Calculated properties

InP(100)-(2×2), ending in P dimers with one H each, band of the P-H stretch of PH bonded to two In and P (4 modes per cell), 1.4 nm² cell; rev-vdW-DF2; intensity-weighted harmonic frequency ΣI_iω_i/ΣI_i 2300 1/cm
NbI4 (Cmc21); RPBE//rev-vdW-DF2 (remark: not checked against measurements); ΔfG at T = 200 °C, harmonic, referenced to Nb(s) + I2(g) at p(I2) = 1 bar -0.119 eV atom⁻¹; ΔfG at T = 300 °C, harmonic, referenced to Nb(s) + I2(g) at p(I2) = 1 bar -0.055 eV atom⁻¹; ΔfG at T = 400 °C, harmonic, referenced to Nb(s) + I2(g) at p(I2) = 1 bar 0.007 eV atom⁻¹
amorphous In-Zn oxide (In:Zn = 1:3), O atom (bonded to 3 In; to 4 In without the defect; 2.74 Å from the defect) at an O vacancy holding two H (charge 0; as two H on metals; the missing O was bonded to 2 In and 2 Zn; nearest metals Zn at 1.9 Å, Zn at 2.3 Å, In at 2.4 Å, In at 2.6 Å and Zn at 2.7 Å); r2SCAN meta-GGA (remark: not checked against measurements; a learned potential made the glass; includes a lasting rearrangement of the glass; with the core hole its sign may differ); initial-state ΔBE(O 1s) vs. the O mean in the defect-free film 0.00 eV; initial-state O 1s core-level binding energy shift relative to the same atom in the defect-free structure -0.03 eV
amorphous SiO2 with 4.1 OH per 100 Å² of surface, RuO4 adsorbed on a full inhibitor layer of octylphosphonic acid (bound by OctPO3H2 + OH* → PC8H18O3* + H2O; 4.1 per nm²), 1.45 nm² cell; r²SCAN+rVV10 (remark: one patch of a glass that a learned potential made; the slab has a lower form); nearest-neighbour distance from the molecule's Ru to inhibitor H 2.98 angstrom; z-position of the precursor Ru relative to the top heavy atom of the undisturbed layer -3.3 angstrom; Bader net charge of the adsorbate -0.07 e
acid dissociation [TaF5(OH)]⁻ ⇌ [TaOF5]²⁻ + H⁺ in aqueous solution; PBE0-D3(BJ)/SMD//B3LYP-D4 with no outer waters and a literature proton hydration energy (remark: the same calculation in ωB97M-V/SMD missed its lab check; the method's mean absolute error on like measurements is 4.1 log units); pK_a at 25 °C 10.0
CoSi2 (Fm-3m), freestanding 1.88 nm (110) film, 10 atomic layers, 300 K, current along [001]; PBEsol on rescaled r²SCAN geometries (remark: not checked against measurements); ballistic conductance divided by width (Gb/W) 11.8 G₀/nm; area-normalized ballistic conductance 0.486 ×10¹⁵ S/m²; bulk-normalized ballistic conductance per area 0.603; electrical conductivity normalized to the bulk value for the same constant relaxation time 0.356
m-ZrO2, complex formed by substitutional chlorine on the oxygen site and a fluorine interstitial defect, charge 0, on the O site with 3 Zr at 2.05 to 2.16 Å, atom: Cl with 4 Zr at 2.48 to 2.90 Å, 1 F at 2.54 Å and 9 O at 2.55 to 3.02 Å, part of the defect; r2SCAN meta-GGA; ground-state q_Bader(Cl) -0.68 e
InGaZnO4 in the amorphous state, nearest metal to an H on metal at an O vacancy holding two H (charge +2); HSE06 on r²SCAN geometries (remark: such values missed their lab check, which had only other elements; a learned potential made the glass; some sites aren't minima in HSE06); ¹¹⁵In NMR quadrupolar coupling magnitude abs(C_Q), averaged over 4 In sites 326 MHz; magnitude of the ¹¹⁵In NQCC C_Q, lowest of 4 In-occupied sites 142 MHz; ¹¹⁵In quadrupole coupling e²qQ/h (C_Q), largest magnitude among 4 sites occupied by In 554 MHz; spread (1 s.d.) in the absolute value of the nuclear quadrupole coupling constant C_Q of ¹¹⁵In among 4 sites where the atom is indium 201 MHz